DFT results

| compound | symmetry | theory | density [g/cm^3] | mean NN distance [Å] | length of lattice vector a [Å] | length of lattice vector c [Å] | average distance from the Ru site to its first coordination shell [Å] |
|---|---|---|---|---|---|---|---|
| Ru8SiGe3 | P-6m2 | PBE | 10.36 | 2.521 | 4.282 | 10.64 | 2.745 |